crystal & system & method & remark & ⁷¹Ga quadrupole coupling C_Q (eQV_zz/h) [MHz] & EFG asymmetry parameter η \\
\hline
amorphous Ga-Zn-O with Ga:Zn = 2:1 & Ga atom (bonded to 4 O at 1.79 to 1.87 Å), pristine, quenched model 5 & r2SCAN & such values missed their lab check; a learned potential made the glass & -19.9 & 0.49 \\